Calculated properties

Compound & Space group & Functional & Enthalpy of formation [eV/atom] \\
\hline
Sc3FeO & Pm-3m & r2SCAN+rVV10 & -1.3 \\